DFT results

According to RPBE//r2SCAN+rVV10, a neutral C atom on As's site in clean GaAs(001)-c(4×4)α (1.28 nm² cell) (remark: r2SCAN+rVV10 missed its lab check; may include the trapping of the dopant's carrier) has a segregation energy from the eighth atomic layer to the top atomic layer (negative if favourable) of 0.52 eV, a segregation energy from the eighth atomic layer to the second atomic layer (a fourfold site) (negative if favourable) of -0.15 eV, a segregation energy from the eighth atomic layer to the second atomic layer (a fourfold site next to two anions) (negative if favourable) of 0.30 eV, a segregation energy from the eighth atomic layer to the second atomic layer (a threefold site) (negative if favourable) of 0.56 eV, a segregation energy from the eighth atomic layer to the second atomic layer (a threefold site next to one anion) (negative if favourable) of 0.32 eV and a segregation energy from the eighth atomic layer to the fourth atomic layer (negative if favourable) of -0.29 eV.
At the scalar-relativistic r2SCAN level, an isolated neutral As–Xe atom pair (lowest electronic state found, classical scattering by the repulsive part of the potential, As striking Xe at rest, by laboratory energy) (remark: not checked against measurements) shows a nuclear stopping cross section at 157 eV of 380 eV Å², a nuclear stopping cross section at 471 eV of 695 eV Å², a nuclear stopping cross section at 1571 eV of 1270 eV Å² and a nuclear stopping cross section at 4712 eV of 1990 eV Å².
According to HSE06 (relaxed in HSE06), F_O in amorphous In-Zn oxide (In:Zn = 1:3) (Fermi level at the conduction band minimum, against ½F2 and ½O2) (remark: a learned potential made the glass; not checked against measurements; the sites that gave a value needn't be typical; some sites trap no further electrons; some of its traps are shallow in r2SCAN, and may ionise in a larger cell) has a site-to-site variation (standard deviation) of ΔHf for the defect with charge -1 of 0.80 eV.
At the rev-vdW-DF2//r2SCAN+rVV10 level, the reaction [C4H9S]* + HfCl4 → Cl* + [C4H9S]HfCl3 at a full inhibitor layer of butanethiol (bound by BuSH + OH* → C4H9S* + H2O; 3.0 per nm²), less one molecule per cell, on hydroxylated monoclinic ZrO2(-111), with 4.5 bridging OH per nm² (1.33 nm² cell) (remark: not checked against measurements; from a constrained structure, not a true saddle; the products lie above the transition state; the top may be a constrained point on the way into the layer) shows an energy of the transition state with respect to the separated reactants of -0.79 eV.
According to r2SCAN+rVV10, adsorbed CF on clean TiN(100) (coverage 0.86 per nm², intact) (remark: this method missed its lab check; at best metastable, as a reacted form is lower in r2SCAN+rVV10) has an adsorbate binding energy Eb (more negative = stronger binding) of -3.50 eV.
According to r2SCAN+rVV10, gadolinium and niobium co-doped tetragonal-phase HfO2 (P42/nmc), at 12.5% and 12.5% of cation sites, respectively (stress-free, one quasi-random Hf24Gd4Nb4O64 cell) (remark: this method missed its lab check; the tetragonal cell is distorted, and is tetragonal only on average) has an average clamped static dielectric constant of 37.5, a smallest eigenvalue of the static εr tensor at zero strain change of 22.1, an intermediate principal value of the clamped static dielectric tensor of 40.8 and a largest principal static εr at constant strain of 49.5.
At the RPBE on rescaled r2SCAN geometries level, a freestanding 1.42-nm-thick (111)-oriented thin film of Ag [Fm-3m] (6 atomic layers, 300 K, current along [10-1]) (remark: not checked against measurements) shows a ballistic conductance per unit width of 16.4 G₀/nm, a ballistic conductance normalised to cross-sectional area of 0.871 ×10¹⁵ S/m², a ballistic conductance per unit area normalised by its bulk value of 1.00 and a bulk-normalized conductivity (CRTA, same τ as bulk) of 0.973.
According to r2SCAN+rVV10, zinc blende ZnO doped with 25% Mg on the cation sites (stress-free, one quasi-random Zn36Mg12O48 cell) (remark: not checked against measurements) has a relative energy with respect to the wurtzite phase of 24.8 meV per formula unit.
According to harmonic transition-state theory on RPBE//rev-vdW-DF2, CCHO* + O* → CCO* + OH* on Mo(111) has a 200 °C forward rate constant per site at unit coverages, log10(k/s⁻¹) of 0.9, a 300 °C forward rate constant per site at unit coverages, log10(k/s⁻¹) of 3.0, a 400 °C forward rate constant per site at unit coverages, log10(k/s⁻¹) of 4.5 and a base-10 logarithm of the per-site reverse rate constant in s⁻¹ at 300 °C and unit coverages of 3.3.
At the HSE06 on r2SCAN+rVV10 geometries level, Ga-doped layered hexagonal AlN (8.33% of cation sites, layers held flat) (stress-free, one quasi-random Al44Ga4N48 cell) (remark: not checked against measurements) shows a highest occupied level relative to that of the wurtzite phase, aligned at the anions of 1.14 eV and a conduction band minimum relative to that of the wurtzite phase, anion-aligned of 0.30 eV.
At the rev-vdW-DF2 level, the reaction RuCl4* → RuCl3* + Cl* on Ru/Si-terminated CsCl-type RuSi(110) (remark: this method puts whole depositions too far uphill) shows a reaction energy at infinite separation of the adsorbed species of 0.02 eV.
At the r2SCAN+rVV10 level, a freestanding (100)-oriented film of rocksalt AlN (Fm-3m, 12 cation layers thick) (bare) (remark: not checked against measurements) shows an in-plane surface stress τ in the direction of the 2.85 Å cell vector (positive in tension) of 6.26 N/m, an in-plane surface stress normal to the 2.85 Å lattice vector (positive = tensile) of 6.26 N/m and a surface shear stress magnitude along the 2.85 Å cell vector of 0.00 N/m.
According to binary-encounter-Bethe (BEB) theory on Hartree-Fock orbitals with an ωB97M-V threshold, gaseous RuCl2(CO)4 (name: tetracarbonyldichlororuthenium) (remark: not checked against measurements; Hartree-Fock's electronic state may differ from DFT's) has a total electron impact ionisation cross-section at 10 eV of 0.108 Å², a total electron impact ionisation cross-section at 12 eV of 0.943 Å², a total electron impact ionisation cross-section at 15 eV of 2.95 Å², a total electron impact ionisation cross-section at 20 eV of 6.37 Å², a total electron impact ionisation cross-section at 30 eV of 12.7 Å² and a total electron impact ionisation cross-section at 50 eV of 18.7 Å².
According to HSE06 on r2SCAN geometries, an In atom (bonded to 5 O; 3.95 Å from the defect) at interstitial H (charge +1; as a hydroxyl; nearest metals Zn at 2.4 Å, Zn at 2.4 Å, In at 2.5 Å, Zn at 2.8 Å and In at 2.9 Å) in amorphous In-Ga-Zn-O (In:Ga:Zn = 5:1:6) (remark: such values missed their lab check, which had only other elements; a learned potential made the glass) has a ¹¹⁵In nuclear quadrupole coupling constant (C_Q) of 205 MHz.
At the RPBE//rev-vdW-DF2 level, dissociation of adsorbed SiClF3 into SiF3* and Cl* on Si-terminated CoSi2(111) (remark: not checked against measurements) shows a reaction energy at infinite separation of the adsorbed species of -0.36 eV.
At the r2SCAN+rVV10 level, a shorted ZrO2-based FeCAP (Pca21 phase, (111) orientation) with Mo(111) electrodes (6 cation planes thick, bcc Mo strained to fit the film, abrupt single-domain model, polarization counted from cubic fluorite, at the interface that the polarization points toward) (remark: not checked against measurements; the electrode is strained by up to 6.8%) shows an interplanar distance from the film's interfacial cation layer to the nearest electrode plane of 2.65 angstrom, an out-of-plane buckling of the electrode's atomic layer adjacent to the film of 0.11 angstrom, an electrode Bader charge (half nearest the interface) of -0.06 e/nm², an average net Bader charge of the outermost O in the film of -1.32 e and a max. height of film O above the film's terminating cation layer of 0.82 angstrom.
At the r2SCAN+rVV10 level, rutile-type TiO2 with 2 substitutional Y on the Ti sublattice and 1 vacancy on the O sublattice per 24-formula-unit cell (lowest arrangement found, stress-free, space group P1, the ideal rutile cell's axes a ≤ b) (remark: not checked against measurements; the rutile cell can't hold a distortion that may lower it; the cell is polar, so this may be a frozen ferroelectric's response; undoped rutile TiO2 comes out much too soft; includes local shifts around the defects) shows a P_ionic from formal oxidation states of 6.7 μC cm⁻².
According to LDA, Yb-doped wurtzite AlN with Yb on 4.17% of cation sites (stress-free, one quasi-random Al46Yb2N48 cell, uniform polarization reversal through the layered hexagonal structure) (remark: the same calculation in r2SCAN+rVV10 missed its lab check; real films switch at far lower fields) has an intrinsic coercive field from max. dE/dP along the path, forward switching of 26.4 MV/cm and a backward intrinsic coercive field (maximum-slope estimate from the switching path) of 26.4 MV/cm.
At the RPBE on r2SCAN geometries level, Ge substituting for Ru at the unstable stacking fault for 1/3[-12-10] slip on (10-10) in Ru [P6_3/mmc] (remark: not checked against measurements) shows an E_seg at the site nearest the fault plane, negative for binding of -0.432 eV and a segregation energy at the lowest-energy site near the fault (negative = bound) of -0.676 eV.
At the r2SCAN+rVV10 level, the reaction O-H* + HfI4 → O-HfI3* + HI on amorphous HfO2 surface bearing 6.7 OH groups per nm² (1.19 nm² cell) (remark: not checked against measurements; one patch of a glass that a learned potential made) shows a reaction energy from the separated reactants to the adsorbed products of -2.41 eV, a reaction energy between isolated reactants and isolated products of -1.89 eV and a product desorption energy of 0.52 eV.
At the RPBE on r2SCAN+rVV10 geometries level, W adatom on free-standing O-doped 1H-MoTe2 monolayer (one upper-face Te replaced by O) (remark: the same calculation in r2SCAN+rVV10 missed its lab check) shows a maximum binding energy over all sites, relative to the free atom (positive = bound) of 4.77 eV and a ΔE at the most stable site, relative to an adatom on the defect-free sheet of -3.70 eV.
At the ωB97M-V without VV10//ωB97X-D3(BJ) level, gaseous IrMe(CO)4 (name: tetracarbonyl(methyl)iridium) shows an electric dipole moment of 0.53 D.
At the ωB97M-V/SMD//B3LYP-D4 level, the cleavage of the Si–N bond of the silicon nitride cluster model Si(OH)3-N(SiH3)2 by NH3 in aqueous solution (3 further explicit waters, etchant at 1 mol/L, associative path) (remark: this method missed its lab check) shows a free energy of the pre-reaction complex with respect to the isolated reactants at 25 °C of 21.1 kJ mol⁻¹, a Gibbs free energy of the first transition state (Si-N bond formation) relative to the separated reactants at 25 °C of 112.0 kJ mol⁻¹, a relative Gibbs energy of the intermediate adduct (25 °C, separated reactants taken as zero) of 92.2 kJ mol⁻¹ and a free energy of the product complex with respect to the isolated reactants at 25 °C of 17.5 kJ mol⁻¹.
At the RPBE//r2SCAN+rVV10 level, the etch step (*Ge)2(*GeH)GeH + H2O(g) + H2O(g) → (*Ge)2GeH(OH) + *GeH2 + H2O(g) (H2O breaking the Ge-Ge dimer bond, with a second H2O as the proton's relay) on Ge(100)-(2×1), with one H on each dimer atom (1.28 nm² cell) (remark: not checked against measurements) shows an energy change on co-adsorbing the two unreacted molecules (negative means bound) of 0.01 eV, a ΔE_rxn with reactants and products at infinite separation of 0.43 eV, an energy of the adsorbed products relative to the separated reactants of 0.43 eV and a desorption energy of the gas-phase product of 0.00 eV.